DFT results

Calculations on V₆CN in P1 with r2SCAN meta-GGA yield a formation enthalpy of -0.57 eV per atom.